First-principles data

When the gas-phase dissociative electron attachment e⁻ + SiCl3(OtBu) → SiCl3 + OtBu⁻ is calculated with ωB97M-V//ωB97X-D3(BJ) (remark: not checked against measurements), the E_th (thermochemical, 0 K) is 3.36 eV.
When an ordered monolayer of the carboxylic acid C13H23F3O2 (R-COOH → RCOO* + ½ H2, R = 12,12,12-trifluorododecyl) on bare Mo(110) substrate (2-molecule cell, 4.09 molecules/nm²) is calculated with r2SCAN+rVV10 on rev-vdW-DF2 geometries (remark: not checked against measurements), the substrate workfunction (WF) before SAM deposition is 4.77 eV.
We ran rev-vdW-DF2 on CH3NC(CH3)NC adsorbed on Al/Rh-terminated RhAl(110) and found that its minimum bond length from adsorbed-species carbon to surface rhodium is 2.00 Å, its minimum bond length from adsorbed-species carbon to surface aluminum is 2.51 Å, its minimum bond length from adsorbed-species nitrogen to surface aluminum is 1.97 Å, its largest C-N bond length inside the adsorbate is 1.46 Å and its C–C bond length in the adsorbate is 1.50 Å.
We ran PBE0-D3(BJ)//ωB97X-D3(BJ) on gaseous S2F10 (name: disulfur decafluoride) (remark: not checked against measurements) and found that its E(neutral) − E(anion) with both at the neutral equilibrium geometry is 1.35 eV and its anion vertical electron detachment energy (VEDE) is 4.75 eV.
When O in place of one Si atom 0.7 Å below the Si/Ti-terminated TiSi(210) surface (axes b < c < a, O relaxes off the site) is calculated with r2SCAN+rVV10 on rescaled rev-vdW-DF2 geometries (remark: the same calculation in rev-vdW-DF2 missed its lab check on pure metals), the formation energy of substitutional O on the Si site relative to H2O(g) − H2(g) and Si(s) is 0.19 eV and the energy of the impurity at this site relative to the same kind of site 5.0 Å deep (negative means more stable here) is -0.40 eV.
When the recoil ejection of O from the surface of pristine (-111) facet of m-HfO2 (kick 25° from the outward normal at a random open azimuth to the O atom, which has 2 O-Hf bonds to the surface and is outermost, 1.31 nm² cell at 0 K) is calculated with PBEsol on r2SCAN geometries (remark: not checked against measurements), the rigid dissociation energy for loss of neutral O (no atoms relaxed) is 10.19 eV.
When gaseous SiClF3 (10 Pa in N2 carrier gas at 100 Pa) is calculated with unimolecular rate theory on r2SCAN-D4//PBE0-D3(BJ) (remark: the same calculation in ωB97M-V missed its lab check on main-group rates), the decadic logarithm of the maximum total rate coefficient for single-step unimolecular decomposition in s⁻¹ at 100 °C is -50.2, the decadic logarithm of the maximum total rate coefficient for single-step unimolecular decomposition in s⁻¹ at 200 °C is -36.3, the decadic logarithm of the maximum total rate coefficient for single-step unimolecular decomposition in s⁻¹ at 300 °C is -27.3 and the decadic logarithm of the maximum total rate coefficient for single-step unimolecular decomposition in s⁻¹ at 400 °C is -21.1.
We ran vdW-DF2 on W(NtBu)2(NMe2)2 adsorbed on bare TiN(100) (adsorbed as the whole molecule, 0.56 per square nanometre) (remark: the same calculation in r2SCAN+rVV10 missed its lab check) and found that its adsorption energy (negative if bound) is -1.93 eV.